crystal; space group; method; calculated bandgap [eV]
Ca2Zn2P3; C2/m; HSE06; 0.99
Ba3Sb2; R-3c; HSE06; 1.52
LaNiSb; P-6m2; r2SCAN; 0.00
Cs6Bi4O9; P-1; r2SCAN; 2.85
BaCeCrN4; P21/m; HSE06; 2.31
RbCuUSe3; Cmcm; HSE06; 2.09
MgMn4Si8O22; P1; HSE06; 2.17
CoNbTe5; Cmcm; r²SCAN+rVV10; 0.00